DFT results

| formula | symmetry | system | theory | result |
|---|---|---|---|---|
| Y3PdNiCuAl3 | P-6 | - | GGA-PBEsol | density of states within about 0.2 eV of the Fermi level 0.767 states/eV per atom; shear modulus (Hill average) 33.64 GPa; Young's modulus (Hill average) 90.46 GPa; elastic constant C11 134.3 GPa; elastic constant C12 62.42 GPa; elastic constant C13 90.92 GPa |
| InNi2IrB | P4/mmm, no. 123 | - | HSEsol | density of states within about 0.2 eV of the Fermi level 0.353 states/eV per atom |
| ScAgCuSi | F-43m | on the lattice of ScAgCuAl | r²SCAN | density of states within about 0.2 eV of the Fermi level 0.303 states/eV per atom; mean Fermi velocity 7.667 10⁵ m/s; Drude plasma energy (mean over directions) 5.517 eV; resistivity times mean free path, ρλ (mean over directions) 13.03 10⁻¹⁶ Ω m² |
| In3Te4 | R-3m, no. 166 | +1% biaxial strain in the (0001) plane | r²SCAN+D3(BJ) | density of states within about 0.2 eV of the Fermi level 0.205 states/eV per atom; energy relative to the unstrained cell 1.624 meV/atom; mean in-plane stress, positive in tension 0.778 GPa |